compound	space group	system	theory	remark	result
orthorhombic Ti3CuB4	No. 47	-	r²SCAN+rVV10	-	density of states within about 0.2 eV of the Fermi level 0.342 states/eV per atom
Mo$_2$RuNi	P4/mmm, #123	-	PBEsol	-	density of states within about 0.2 eV of the Fermi level 0.632 states/eV per atom; mean Fermi velocity 5.063 10⁵ m/s; shear modulus (Hill average) 130.0 GPa; Young's modulus (Hill average) 338.6 GPa; elastic constant C11 375.9 GPa; elastic constant C12 262.5 GPa
LaFeGa$_5$	P4/mmm, #123	-	r2SCAN	not the ground state; doubtful	density of states within about 0.2 eV of the Fermi level 0.476 states/eV per atom
V$_2$NiSi$_2$	P4/mbm, #127	-	LDA	-	density of states within about 0.2 eV of the Fermi level 0.827 states/eV per atom
V$_2$WTa$_2$	R-3m, #166	-	HSE06	-	density of states within about 0.2 eV of the Fermi level 1.087 states/eV per atom
BaPtZnIn	R3m, #160	-	HSE06	-	density of states within about 0.2 eV of the Fermi level 0.448 states/eV per atom; mean Fermi velocity 5.367 10⁵ m/s; shear modulus (Hill average) 17.07 GPa; Young's modulus (Hill average) 46.19 GPa; elastic constant C11 99.84 GPa; elastic constant C12 50.17 GPa
Y2IrSi	Amm2	-	rev-vdW-DF2	-	density of states within about 0.2 eV of the Fermi level 0.665 states/eV per atom; mean Fermi velocity 3.218 10⁵ m/s
delta-AuSn	P63/mmc	-2.4% biaxial strain in the (0001) plane	PBEsol	-	density of states within about 0.2 eV of the Fermi level 0.336 states/eV per atom; mean Fermi velocity 11.36 10⁵ m/s; mean in-plane stress, positive in tension -3.903 GPa
Cu$_5$Sn	F-43m, #216	-	WC	-	density of states within about 0.2 eV of the Fermi level 0.412 states/eV per atom
Zr$_2$Ta$_2$CN	P2/m, #10	-	PBEsol	-	density of states within about 0.2 eV of the Fermi level 0.547 states/eV per atom; shear modulus (Hill average) 87.37 GPa; Young's modulus (Hill average) 228.4 GPa; Drude plasma energy (mean over directions) 3.384 eV; resistivity times mean free path, ρλ (mean over directions) 15.32 10⁻¹⁶ Ω m²; Poisson's ratio (Hill average) 0.307
CuGaSn$_2$O$_6$	R3, #146	-	rVV10+U	-	density of states within about 0.2 eV of the Fermi level 0.463 states/eV per atom
FeSb2	I4/mcm	-	HSE06	-	density of states within about 0.2 eV of the Fermi level 0.320 states/eV per atom; spin polarisation near the Fermi level 33.42 %; largest spin moment on one atom 3.219 μB